Calculated properties

Within PBEsol on HSE06 geometries, Si on N's site in wurtzite GaN (space group P63mc) (charge 0, spin 1/2, about C1 symmetry, nucleus: Ga with 4 N at 1.92 to 1.95 Å, 5.0 Å from the atom with the most spin) (remark: the isotropic part lacks core polarization) is found to have an isotropic ⁶⁹Ga hyperfine coupling a of 23.9 MHz and an axial ⁶⁹Ga hyperfine coupling b (A∥ = a + 2b) of 3.73 MHz.